Simulation summary

r²SCAN run on rhombohedral Au6PdBa12 [R-3, rhombohedral] finished: phonon-limited resistivity at 300 K along the most conductive direction (r2SCAN) = 150.59 μΩ·cm
r²SCAN run on hexagonal Hg3Er [P6_3/mmc, hexagonal] finished: phonon-limited resistivity at 300 K along the most conductive direction (r2SCAN) = 24.51 μΩ·cm